We ran r2SCAN on tetragonal Mg1 Sb1 Zr1 (space group No. 129) and found that its magnetic moment is 0.00 Bohr magnetons per atom.
When rhombohedral Ir3 O13 Pb4 Pt1 (space group No. 160) is calculated with r2SCAN, the ΔE_f is -1.08 eV/atom.
When rhombohedral C2 Mo2 O2 W1 (space group No. 166) is calculated with r2SCAN, the V/N is 11.0 Å³/atom.
We ran r2SCAN on rhombohedral Bi1 Ga4 In9 P12 (space group No. 146) and found that its magnetic moment is 0.00 Bohr magnetons per atom.
When tetragonal As4 In5 P1 (space group No. 82) is calculated with r2SCAN, the magnetic moment is 0.00 Bohr magnetons per atom.
When tetragonal Os1 W2 (space group No. 136) is calculated with r2SCAN, the magnetic moment is 0.00 Bohr magnetons per atom.
We ran r2SCAN on tetragonal Cd1 F1 P2 Sr5 (space group No. 140) and found that its density is 3.92 g/cm^3, its energy relative to competing phases is 11 meV atom⁻¹ and its cohesive energy E_c is 3.45 eV/atom.
We ran r2SCAN on rhombohedral Ca3 F2 O12 Ta4(21-31) surface (space group No. 166) and found that its specific surface energy is 1.27 J/m2.
We ran r2SCAN on the (010) surface of Pa4N5Te3 (space group Cmcm) and found that its specific surface energy is 0.03 J/m2.
We ran r2SCAN+D4 on monoclinic Cl2 Hg2 O1 (space group No. 14) and found that its ΔE_f is -0.65 eV/atom.
We ran r2SCAN+rVV10 on tetragonal Be1 Li2 O4 Si1(1 1 0) surface (space group No. 121) and found that its IP is 6.19 eV.
When rhombohedral As1 Na1 S2 (space group No. 148) is calculated with HSE06, the magnetic moment is 0.00 Bohr magnetons per atom.
We ran r2SCAN on the (010) surface of W2AlB2 (space group Cmmm) and found that its workfunction is 4.13 eV.
We ran the study of adsorption in HSE06+D4 (starting from r2SCAN's structures) on tetragonal Cs1 Cu2 S2(1 0 3) surface (space group No. 139) and found that its adsorption energy ΔE_H calculated with HSE06+D4 is -0.52 eV, its CH3 adsorption energy (HSE06+D4) is 0.29 eV and its E_ads(H) − E_ads(CH3) (HSE06+D4) is -0.81 eV.
When orthorhombic Al1 Be1 Lu1 O4 (space group No. 62) is calculated with HSE06, the ΔE_f is -3.26 eV/atom.
We ran r2SCAN on orthorhombic Al1 F3 (space group No. 59) and found that its computed E_g is 8.92 eV. When Al1 F3 (R-3c) is measured, the band gap is 11.0 eV (approximate value).
When the (100) surface of K2Na13 (space group P42/mnm) is calculated with r2SCAN, the workfunction is 2.53 eV.
When tetragonal Bi1 Cs1 Mg1 (space group No. 129) is calculated with HSE06 with spin-orbit coupling, the HSE06 direct–fundamental gap difference including SOC is 0.10 eV and the HSE06 band gap reduction due to spin-orbit coupling is 0.62 eV.
When the (11-1) surface of Y4GaO6(AsO4) (space group Cc) is calculated with r2SCAN, the specific surface energy is 1.21 J/m2.
We ran r2SCAN+U on orthorhombic SmMnO3 and found that its ΔE_f is -3.01 eV/atom.
We ran r2SCAN+rVV10 on tetragonal Hf1 Te1 Zn1 (space group No. 129) and found that its compression modulus is 90 GPa.
When orthorhombic Ni3 Pd9 Ti4 (space group No. 38) is calculated with r2SCAN, the modulus of rigidity is 89 GPa and the modulus of elasticity in tension is 233 GPa.
We ran r2SCAN on orthorhombic Cu4 S1 Se5(2 0 1) surface (space group No. 59) and found that its specific surface energy is 0.32 J/m2.
When monoclinic K1 Li1 Ni6 O12 Sb2 (space group No. 12) is calculated with r2SCAN+U, the ΔE_f is -1.50 eV/atom.